Calculated properties

DD-RSH-CAM predicts that the Ta interstitial (Ta_{i}) in ordered In0.25Al0.75P (No. 215) (chemically ordered alloy) (remark: a lower state may be missing; a charge may not be stable; this method missed its lab check) has a highest stable charge of 4 e.